Relaxed structures from a DFT study of these cases:
- an N vacancy with added O near the interface of Si3N4 on Si(001)
- an N vacancy near the interface of Si3N4 on Si(001)

They can include metastable forms and reference structures, such as a clean host or a free molecule. Learned potentials proposed many of the starting structures, and made any amorphous part.

A periodic cell (H18N71OSi163, charge -1), relaxed in r2SCAN:
253
Lattice="11.5491 0 0 0 11.5491 0 0.5542 0.4135 28.1478" pbc="T T T"
N 6.871 3.52 0.043
Si 6.584 8.94 0.025
N 11.424 5.016 0.097
N 6.582 10.63 0.122
H 0.106 5.991 0.249
N 4.05 3.908 0.455
N 4.174 0.227 0.552
Si 9.728 0.454 0.794
Si 9.944 4.545 0.982
Si 9.75 8.463 0.967
Si 2.489 3.453 1.135
Si 5.644 3.79 1.218
Si 2.571 11.52 1.223
Si 2.824 7.726 1.316
Si 5.658 11.409 1.395
Si 5.22 7.837 1.534
Si 9.974 2.363 2.221
Si 2.133 5.665 2.333
Si 9.782 6.386 2.372
Si 5.884 5.811 2.502
Si 9.639 10.204 2.478
Si 5.994 1.91 2.578
Si 2.171 9.641 2.565
Si 2.272 1.803 2.699
Si 5.715 9.68 2.921
Si 8.036 2.166 3.724
Si 0.192 6.059 3.698
Si 0.206 2.149 3.788
Si 7.874 6.056 3.762
Si 0.105 9.892 3.763
Si 3.965 5.781 3.883
Si 7.824 9.854 3.943
Si 4.144 1.935 4.053
Si 3.839 9.743 4.214
Si 0.178 4.114 5.107
Si 7.921 4.088 5.111
Si 0.163 7.935 5.136
Si 0.161 0.229 5.197
Si 7.885 0.274 5.222
Si 7.842 7.894 5.234
Si 4.037 3.936 5.295
Si 3.939 7.711 5.315
Si 3.994 0.129 5.493
Si 9.818 4.072 6.512
Si 9.798 7.874 6.545
Si 9.798 0.19 6.599
Si 2.054 4.042 6.562
Si 6.008 4.045 6.555
Si 2.01 7.862 6.612
Si 5.918 7.852 6.595
Si 2.003 0.215 6.694
Si 6.001 0.197 6.682
Si 9.792 2.165 7.912
Si 9.793 5.966 7.929
Si 2.023 2.17 7.99
Si 5.957 2.162 7.974
Si 2.034 5.946 7.956
Si 5.945 5.946 7.953
Si 2.048 9.781 7.979
Si 5.952 9.769 7.974
Si 9.787 9.781 7.95
Si 3.993 2.177 9.299
Si 7.886 2.17 9.311
Si 11.662 2.171 9.347
Si 3.985 5.977 9.283
Si 7.863 5.968 9.303
Si 11.688 5.952 9.331
Si 3.998 9.793 9.31
Si 7.863 9.757 9.341
Si 11.693 9.763 9.354
Si 3.991 0.207 10.599
Si 7.86 0.207 10.599
Si 11.686 0.198 10.625
Si 3.971 4.098 10.684
Si 7.846 4.09 10.706
Si 11.673 4.085 10.738
Si 7.842 7.834 10.737
Si 11.703 7.834 10.746
Si 3.987 7.864 10.7
Si 5.922 0.247 11.929
Si 2.072 0.231 11.957
Si 5.889 4.125 12.048
Si 9.764 11.707 11.963
Si 2.068 4.105 12.083
Si 9.749 4.1 12.091
Si 5.887 7.85 12.102
Si 9.767 7.797 12.099
Si 2.092 7.853 12.128
Si 2.084 2.137 13.345
Si 9.746 2.093 13.273
Si 5.829 2.164 13.306
Si 9.766 9.78 13.324
Si 2.052 9.885 13.333
Si 5.944 9.888 13.282
Si 2.103 5.942 13.599
Si 5.856 5.949 13.582
Si 9.757 5.942 13.601
Si 7.787 2.067 14.535
Si 11.666 2.07 14.598
Si 4.022 10.051 14.589
Si 7.849 9.757 14.662
Si 11.663 9.805 14.687
Si 3.962 2.244 14.771
Si 7.781 5.913 14.967
Si 11.72 5.931 14.98
Si 3.982 5.929 15.116
Si 7.802 11.732 15.887
Si 4.069 8.213 15.956
Si 11.564 11.751 15.989
Si 3.959 0.352 16.109
Si 7.814 3.79 16.09
Si 11.684 3.817 16.135
Si 7.793 7.957 16.215
Si 11.772 7.992 16.196
Si 3.968 3.805 16.604
Si 9.609 0.705 17.267
Si 9.737 3.187 17.288
Si 2.262 8.66 17.332
H 9.733 9.859 17.263
Si 1.91 11.798 17.343
Si 9.782 8.362 17.411
Si 5.851 8.575 17.44
Si 5.988 11.765 17.359
Si 6.161 3.213 17.692
Si 1.783 3.302 17.777
N 5.95 10.194 18.142
N 1.974 10.254 18.154
N 1.556 1.612 18.446
N 6.318 1.568 18.459
N 2.591 7.392 18.478
H 11.518 6.558 18.699
N 5.515 7.489 18.741
N 9.747 4.011 18.886
N 6.605 4.361 18.962
N 1.311 4.48 19.012
H 5.37 10.195 18.982
H 6.33 7.078 19.185
N 3.967 5.096 19.426
Si 4.071 6.846 19.383
Si 1.077 7.281 19.363
Si 9.157 11.571 19.516
Si 8.179 4.119 19.71
Si 10.106 8.627 19.734
Si 11.288 4.178 19.774
N 11.843 8.807 19.799
Si 1.578 10.03 19.853
Si 0.702 1.263 19.987
N 10.582 0.775 20.097
Si 7.123 1.217 20.094
Si 5.327 4.259 20.18
N 9.153 9.987 20.227
Si 2.408 5.014 20.281
N 2.848 9.147 20.475
N 0.422 2.81 20.636
N 7.723 2.727 20.66
O 4.919 2.769 20.699
N 1.709 6.558 20.751
H 6.27 8.874 20.848
N 1.567 11.498 20.817
H 10.321 1.232 20.98
N 9.344 7.682 21.017
H 3.576 9.752 20.953
N 8.397 5.062 21.146
N 4.229 7.036 21.197
N 10.981 5.009 21.293
N 6.135 0.611 21.428
Si 2.745 7.795 21.457
Si 8.457 9.158 21.604
N 6.736 9.316 21.637
N 5.76 4.938 21.712
H 6.502 5.629 21.666
Si 9.639 6.114 21.726
N 2.977 4.464 21.819
Si 4.941 1.756 22.026
Si 11.244 3.412 22.033
Si 8.297 3.582 22.023
N 4.125 10.609 22.126
Si 4.286 5.635 22.222
N 3.198 1.642 22.269
Si 5.771 10.632 22.278
Si 2.74 11.523 22.254
N 9.771 2.701 22.37
H 11.583 8.787 22.511
Si 2.505 3.12 22.788
H 11.08 11.397 22.823
N 2.43 8.156 23.035
N 11.34 7.967 23.053
N 0.828 3.014 23.205
N 8.998 9.483 23.266
N 9.361 6.375 23.47
N 5.459 1.986 23.746
N 8.034 3.792 23.739
N 2.088 10.895 23.816
N 10.894 11.496 23.819
N 8.259 0.928 23.875
Si 9.133 2.39 23.918
N 4.241 5.943 23.919
Si 1.176 7.464 23.895
Si 9.867 8.048 23.863
N 6.218 10.78 24.012
N 1.402 5.819 24.08
H 4.468 7.939 24.209
Si 2.731 9.317 24.244
Si 9.234 11.044 24.186
N 3.099 3.523 24.333
Si 6.621 0.864 24.43
H 0.609 5.32 24.465
Si 8.429 5.305 24.507
Si 2.848 5.194 24.733
N 4.338 8.822 24.694
Si 12.013 2.752 24.831
Si 0.8 11.544 24.783
N 7.074 6.281 24.892
Si 4.484 2.768 25.003
Si 5.521 5.622 25.01
N 10.309 2.508 25.078
N 1.466 8.471 25.288
Si 5.612 9.766 25.255
N 1.294 1.492 25.547
N 10.151 8.374 25.583
N 5.259 4.105 25.757
N 11.972 4.101 25.883
N 8.84 10.818 25.873
N 9.137 4.863 26.045
N 6.605 1.022 26.182
N 11.902 10.717 26.162
N 3.941 1.723 26.281
Si 10.344 3.714 26.26
N 7.023 8.814 26.296
Si 11.724 9.031 26.252
Si 8.864 9.205 26.365
N 2.842 5.313 26.477
Si 6.795 7.052 26.451
N 4.806 10.577 26.5
N 5.225 6.48 26.576
Si 2.328 1.712 26.925
H 4.055 10.046 26.92
Si 5.061 0.637 26.972
Si 8.023 11.932 27.023
Si 1.438 4.57 27.148
Si 4.468 5.019 27.05
H 10.342 3.251 27.647
Si 8.6 5.067 27.701
N 7.81 6.567 27.71
Si 12.024 11.069 27.831
N 9.052 1.329 27.896
N 2.07 3.174 27.933
H 2.998 8.322 28.034
N 11.648 9.237 28.037
N 2.061 11.882 27.989
H 7.758 2.964 28.125
H 8.412 7.301 28.076
N 8.871 8.987 28.076

A periodic cell (H18N71OSi163, net moment 1 μB), relaxed in r2SCAN:
253
Lattice="11.5491 0 0 0 11.5491 0 0.5542 0.4135 28.1478" pbc="T T T"
N 6.864 3.534 0.031
Si 6.567 8.956 0.039
N 11.408 5.022 0.091
N 6.559 10.645 0.114
H 0.114 5.986 0.269
N 4.042 3.932 0.463
N 4.162 0.23 0.565
Si 9.718 0.461 0.794
Si 9.93 4.557 0.983
Si 9.724 8.473 0.969
Si 2.484 3.459 1.143
Si 5.643 3.801 1.216
Si 2.554 11.522 1.232
Si 2.816 7.727 1.324
Si 5.65 11.421 1.406
Si 5.213 7.838 1.541
Si 9.968 2.369 2.22
Si 2.127 5.666 2.342
Si 9.773 6.393 2.375
Si 5.885 5.813 2.508
Si 9.633 10.209 2.482
Si 5.992 1.92 2.579
Si 2.165 9.641 2.572
Si 2.267 1.805 2.704
Si 5.717 9.683 2.925
Si 8.035 2.164 3.727
Si 0.186 6.058 3.701
Si 0.201 2.148 3.79
Si 7.874 6.054 3.77
Si 0.1 9.887 3.766
Si 3.966 5.775 3.888
Si 7.824 9.852 3.95
Si 4.144 1.932 4.056
Si 3.84 9.737 4.218
Si 0.179 4.111 5.111
Si 7.925 4.082 5.117
Si 0.165 7.929 5.142
Si 0.162 0.225 5.196
Si 7.889 0.272 5.227
Si 7.849 7.89 5.241
Si 4.042 3.93 5.301
Si 3.946 7.704 5.319
Si 4 0.124 5.494
Si 9.823 4.062 6.518
Si 9.804 0.181 6.602
Si 2.058 4.033 6.565
Si 6.015 4.034 6.562
Si 2.017 7.85 6.615
Si 5.926 7.841 6.601
Si 9.805 7.862 6.553
Si 2.008 0.203 6.691
Si 6.007 0.187 6.686
Si 9.804 2.153 7.918
Si 9.805 5.952 7.937
Si 5.97 2.149 7.982
Si 2.031 2.155 7.988
Si 2.046 5.934 7.961
Si 5.96 5.934 7.961
Si 2.059 9.769 7.979
Si 5.964 9.757 7.977
Si 9.798 9.771 7.953
Si 4 2.156 9.297
Si 7.901 2.151 9.319
Si 7.879 5.95 9.314
Si 11.702 5.934 9.339
Si 4 5.958 9.288
Si 7.876 9.741 9.343
Si 4.01 9.776 9.31
Si 11.677 2.153 9.351
Si 11.706 9.748 9.355
Si 4.006 0.188 10.6
Si 7.88 0.185 10.606
Si 11.703 0.178 10.63
Si 3.988 4.071 10.683
Si 7.87 4.068 10.717
Si 11.703 4.063 10.744
Si 4.003 7.847 10.702
Si 7.861 7.82 10.742
Si 11.714 7.819 10.749
Si 5.939 0.224 11.926
Si 2.091 0.207 11.961
Si 5.904 4.086 12.045
Si 9.785 11.674 11.973
Si 2.098 4.081 12.098
Si 9.785 4.072 12.096
Si 2.105 7.832 12.123
Si 5.907 7.829 12.103
Si 9.784 7.783 12.113
Si 5.87 2.128 13.317
Si 9.789 2.061 13.275
Si 2.061 9.857 13.332
Si 5.966 9.87 13.28
Si 2.128 2.106 13.358
Si 9.784 9.758 13.358
Si 2.124 5.931 13.602
Si 5.869 5.913 13.563
Si 9.787 5.917 13.599
Si 7.837 2.023 14.54
Si 11.709 2.023 14.602
Si 4.034 10.021 14.573
Si 7.852 9.738 14.683
Si 11.696 9.778 14.718
Si 4.01 2.198 14.792
Si 7.796 5.842 14.928
Si 11.748 5.922 14.991
Si 4.009 5.925 15.113
Si 7.832 11.719 15.931
Si 4.111 8.217 15.971
Si 11.623 11.723 16.027
Si 3.995 0.283 16.122
Si 7.836 3.742 16.095
Si 11.693 3.79 16.108
Si 7.764 7.864 16.152
Si 11.832 7.975 16.249
Si 3.981 3.81 16.574
H 9.6 9.78 17.152
Si 9.662 0.671 17.297
Si 9.769 3.15 17.294
Si 9.736 8.29 17.316
Si 2.356 8.671 17.399
Si 6.003 11.705 17.387
Si 1.978 11.782 17.399
Si 5.896 8.523 17.465
Si 6.142 3.207 17.669
Si 1.793 3.308 17.732
N 6.056 10.129 18.178
N 2.106 10.241 18.258
N 1.616 1.636 18.482
N 6.233 1.562 18.469
N 2.773 7.415 18.547
N 5.65 7.359 18.734
H 6.387 6.662 18.805
N 9.781 3.987 18.893
N 1.326 4.524 18.945
H 11.58 7.187 18.909
H 6.807 10.096 18.881
N 6.631 4.329 18.964
Si 4.181 6.805 19.406
N 11.125 9.895 19.45
Si 9.888 11.151 19.414
N 4.02 5.064 19.456
Si 1.357 7.331 19.54
Si 9.841 8.693 19.624
Si 8.206 4.082 19.695
Si 11.32 4.241 19.762
Si 1.239 10.148 19.791
Si 0.772 1.357 20.048
Si 6.917 1.259 20.121
N 8.75 10.028 20.123
N 10.658 0.858 20.238
Si 5.381 4.272 20.207
Si 2.459 4.888 20.273
H 10.056 1.65 20.428
N 1.644 8.733 20.546
N 7.744 2.678 20.669
N 0.495 2.915 20.653
O 5.01 2.779 20.765
N 1.744 6.334 20.82
N 1.593 11.535 20.807
H 4.019 10.252 20.858
N 9.315 7.743 21
H 6.137 8.684 21.025
N 8.388 5.063 21.109
N 4.164 7.153 21.182
N 10.956 5.058 21.277
N 6.004 0.577 21.491
Si 2.589 7.723 21.526
H 6.528 5.735 21.634
Si 8.357 9.195 21.605
N 5.776 5.059 21.688
Si 9.611 6.145 21.698
N 6.628 9.221 21.74
N 3.069 4.385 21.827
N 4.002 10.399 21.87
Si 11.253 3.476 22.046
Si 8.293 3.607 22.023
Si 4.933 1.803 22.107
Si 4.281 5.692 22.216
Si 2.672 11.481 22.215
N 3.212 1.583 22.32
Si 5.707 10.575 22.291
N 9.779 2.778 22.38
H 11.603 8.766 22.487
Si 2.518 3.096 22.829
H 11.036 11.563 22.794
N 11.321 7.973 23.053
N 2.425 8.082 23.112
N 0.831 3.017 23.21
N 8.973 9.529 23.235
N 9.31 6.41 23.434
N 8.003 3.809 23.732
N 8.234 0.938 23.848
N 5.465 2.051 23.779
Si 9.833 8.08 23.837
N 2.117 10.848 23.797
N 10.903 11.518 23.805
Si 9.116 2.409 23.908
N 4.225 5.945 23.919
Si 1.12 7.432 23.933
N 6.058 10.829 23.998
N 1.365 5.788 24.092
H 4.45 7.923 24.234
Si 9.24 11.074 24.174
Si 2.684 9.253 24.311
Si 6.598 0.888 24.429
N 3.09 3.521 24.369
H 0.6 5.279 24.524
Si 8.406 5.327 24.496
Si 2.832 5.197 24.743
N 4.318 8.824 24.684
Si 11.995 2.738 24.837
Si 0.813 11.538 24.767
N 7.053 6.3 24.89
Si 5.504 5.64 25.019
N 10.288 2.506 25.075
Si 4.482 2.795 25.051
N 1.422 8.439 25.325
Si 5.571 9.77 25.283
N 1.306 1.482 25.528
N 10.112 8.396 25.559
N 5.249 4.135 25.785
N 11.958 4.081 25.896
N 8.82 10.836 25.851
N 9.129 4.885 26.024
N 11.901 10.715 26.142
N 6.587 1.013 26.174
N 3.939 1.726 26.294
Si 10.319 3.719 26.255
N 6.994 8.839 26.28
Si 11.678 9.037 26.262
Si 6.777 7.075 26.448
Si 8.832 9.225 26.355
N 2.822 5.332 26.483
N 4.761 10.578 26.518
N 5.201 6.515 26.572
Si 2.321 1.714 26.93
Si 5.049 0.634 26.992
H 4.052 10.036 26.993
Si 8.011 11.942 27.022
Si 4.45 5.056 27.068
Si 1.425 4.57 27.156
H 10.284 3.255 27.639
Si 8.592 5.084 27.69
N 7.8 6.585 27.693
Si 12.008 11.08 27.82
N 9.043 1.332 27.892
N 2.069 3.176 27.932
H 2.989 8.325 28.041
N 11.613 9.252 28.028
N 2.05 11.883 27.987
H 7.757 2.979 28.122
H 8.392 7.316 28.078
N 8.85 9.006 28.065

A periodic cell (H18N71OSi163, charge +1), relaxed in r2SCAN:
253
Lattice="11.5491 0 0 0 11.5491 0 0.5542 0.4135 28.1478" pbc="T T T"
N 6.854 3.538 0.018
Si 6.565 8.958 0.048
N 11.397 5.032 0.08
N 6.552 10.647 0.111
H 0.11 5.991 0.272
N 4.035 3.944 0.462
N 4.156 0.224 0.565
Si 9.716 0.462 0.797
Si 9.922 4.56 0.977
Si 9.719 8.471 0.967
Si 2.476 3.468 1.144
Si 5.639 3.806 1.212
Si 2.546 11.524 1.235
Si 2.81 7.732 1.319
Si 5.645 11.423 1.41
Si 5.206 7.838 1.54
Si 9.965 2.373 2.216
Si 2.12 5.672 2.339
Si 9.765 6.394 2.37
Si 5.882 5.814 2.506
Si 9.629 10.209 2.477
Si 5.989 1.925 2.575
Si 2.159 9.643 2.571
Si 2.263 1.81 2.701
Si 5.714 9.683 2.924
Si 8.032 2.168 3.721
Si 0.179 6.061 3.696
Si 0.197 2.153 3.786
Si 7.87 6.057 3.768
Si 0.095 9.889 3.763
Si 3.961 5.778 3.882
Si 7.822 9.854 3.947
Si 4.141 1.936 4.052
Si 3.836 9.739 4.214
Si 0.176 4.115 5.106
Si 7.923 4.085 5.112
Si 0.16 7.932 5.137
Si 0.159 0.229 5.191
Si 7.887 0.276 5.221
Si 7.847 7.893 5.237
Si 4.039 3.933 5.297
Si 3.942 7.706 5.313
Si 3.998 0.127 5.489
Si 9.821 4.065 6.512
Si 9.802 7.865 6.548
Si 9.802 0.185 6.596
Si 2.055 4.038 6.559
Si 6.013 4.037 6.555
Si 5.923 7.844 6.594
Si 2.013 7.852 6.608
Si 2.006 0.207 6.684
Si 6.005 0.191 6.679
Si 9.803 2.156 7.911
Si 9.804 5.955 7.931
Si 9.797 9.774 7.946
Si 2.029 2.159 7.98
Si 5.968 2.152 7.974
Si 2.044 5.938 7.955
Si 5.959 5.937 7.954
Si 2.057 9.772 7.97
Si 5.962 9.761 7.968
Si 3.998 2.16 9.288
Si 7.9 2.155 9.31
Si 11.676 2.155 9.343
Si 11.7 5.938 9.333
Si 3.999 5.962 9.28
Si 7.878 5.954 9.306
Si 7.875 9.744 9.333
Si 4.009 9.779 9.3
Si 11.706 9.75 9.347
Si 4.005 0.19 10.588
Si 7.88 0.188 10.595
Si 11.703 0.18 10.62
Si 3.987 4.075 10.672
Si 7.871 4.071 10.707
Si 11.703 4.066 10.736
Si 7.862 7.824 10.733
Si 11.713 7.823 10.742
Si 4.004 7.851 10.692
Si 2.092 0.207 11.949
Si 5.939 0.226 11.913
Si 5.904 4.089 12.033
Si 9.786 11.675 11.961
Si 2.099 4.084 12.087
Si 9.785 4.075 12.086
Si 2.107 7.836 12.113
Si 5.908 7.834 12.092
Si 9.782 7.791 12.106
Si 2.13 2.106 13.342
Si 5.873 2.13 13.301
Si 9.793 2.062 13.26
Si 2.061 9.858 13.323
Si 5.966 9.875 13.27
Si 9.781 9.765 13.354
Si 5.872 5.916 13.549
Si 2.125 5.934 13.59
Si 9.789 5.922 13.588
Si 7.84 2.022 14.522
Si 11.714 2.023 14.586
Si 4.035 10.019 14.563
Si 7.846 9.749 14.678
Si 11.697 9.779 14.709
Si 4.014 2.19 14.774
Si 7.796 5.855 14.915
Si 11.75 5.928 14.979
Si 4.014 5.931 15.097
Si 7.833 11.731 15.93
Si 4.107 8.218 15.966
Si 11.633 11.725 16.014
Si 3.996 0.28 16.112
Si 7.863 3.746 16.068
Si 11.703 3.793 16.087
Si 7.756 7.873 16.145
Si 11.829 7.977 16.241
Si 3.975 3.81 16.543
H 9.605 9.793 17.138
Si 9.676 0.676 17.281
Si 9.787 3.146 17.275
Si 9.73 8.302 17.3
Si 2.347 8.67 17.389
Si 5.999 11.699 17.381
Si 1.984 11.782 17.392
Si 5.891 8.535 17.456
Si 6.149 3.231 17.613
Si 1.798 3.308 17.713
N 6.06 10.138 18.182
N 2.11 10.241 18.255
N 1.632 1.641 18.478
N 6.216 1.56 18.479
N 2.766 7.415 18.543
N 5.641 7.388 18.743
N 9.797 3.985 18.876
N 6.642 4.319 18.947
N 1.334 4.527 18.929
H 6.434 6.783 18.926
H 11.575 7.172 18.912
H 6.825 10.101 18.868
N 4.018 5.073 19.429
Si 4.173 6.826 19.397
N 11.132 9.886 19.444
Si 9.932 11.154 19.394
Si 1.352 7.322 19.54
Si 9.819 8.712 19.603
Si 8.232 4.075 19.668
Si 11.331 4.248 19.75
Si 1.246 10.141 19.784
Si 0.785 1.367 20.038
N 8.747 10.083 20.116
N 10.675 0.867 20.226
Si 6.46 1.652 20.194
Si 5.388 4.344 20.159
Si 2.459 4.882 20.257
H 10.061 1.653 20.406
N 1.643 8.724 20.543
N 7.78 2.64 20.631
N 0.511 2.927 20.648
O 5.136 2.721 20.704
N 1.751 6.322 20.82
H 4.018 10.266 20.846
N 1.596 11.533 20.798
N 9.292 7.762 20.979
H 6.149 8.717 20.985
N 8.387 5.054 21.085
N 4.164 7.147 21.178
N 10.949 5.066 21.26
N 5.961 0.598 21.48
Si 2.587 7.718 21.526
Si 8.363 9.224 21.596
N 5.771 5.043 21.67
H 6.566 5.672 21.66
Si 9.603 6.159 21.681
N 6.63 9.242 21.716
N 3.116 4.345 21.787
N 4 10.404 21.859
Si 11.253 3.486 22.035
Si 8.309 3.599 22.004
Si 4.888 1.768 22.21
Si 4.286 5.694 22.212
Si 2.653 11.465 22.21
N 3.19 1.588 22.31
Si 5.699 10.567 22.29
N 9.785 2.772 22.362
H 11.598 8.767 22.483
Si 2.505 3.111 22.83
H 11.035 11.566 22.789
N 11.313 7.967 23.038
N 2.422 8.084 23.107
N 0.826 3.035 23.205
N 8.972 9.54 23.224
N 9.294 6.416 23.413
N 7.999 3.808 23.705
N 8.23 0.943 23.838
N 5.457 2.049 23.811
Si 9.827 8.084 23.829
N 2.114 10.848 23.791
N 10.903 11.524 23.799
Si 9.116 2.411 23.896
N 4.225 5.941 23.908
Si 1.114 7.433 23.925
N 6.053 10.837 23.986
N 1.368 5.787 24.071
H 4.454 7.928 24.215
Si 9.242 11.079 24.172
Si 2.68 9.251 24.312
Si 6.61 0.881 24.45
N 3.091 3.527 24.362
H 0.605 5.277 24.509
Si 8.398 5.33 24.483
Si 2.829 5.204 24.744
N 4.32 8.829 24.665
Si 11.99 2.744 24.836
Si 0.809 11.543 24.767
N 7.045 6.302 24.877
Si 5.498 5.646 25.02
N 10.285 2.514 25.062
Si 4.468 2.806 25.081
N 1.414 8.438 25.316
Si 5.572 9.769 25.281
N 1.306 1.488 25.52
N 10.105 8.402 25.547
N 5.243 4.145 25.79
N 8.813 10.841 25.844
N 11.953 4.09 25.887
N 9.118 4.885 26.008
N 11.899 10.716 26.138
N 6.583 1.014 26.18
Si 10.313 3.726 26.247
N 3.931 1.728 26.304
N 6.988 8.846 26.263
Si 11.672 9.039 26.26
Si 8.824 9.229 26.349
Si 6.773 7.084 26.438
N 2.816 5.342 26.478
N 4.749 10.583 26.501
N 5.194 6.527 26.56
Si 2.31 1.718 26.938
Si 5.042 0.631 26.999
H 4.057 10.032 26.993
Si 8.011 11.942 27.03
Si 4.442 5.073 27.073
Si 1.417 4.578 27.154
H 10.275 3.252 27.626
Si 8.585 5.086 27.681
N 7.798 6.59 27.677
Si 12.001 11.08 27.821
N 9.044 1.335 27.889
N 2.062 3.184 27.926
H 2.986 8.331 28.034
N 11.606 9.251 28.021
N 2.042 11.885 27.986
H 7.749 2.984 28.116
H 8.385 7.318 28.073
N 8.845 9.01 28.057
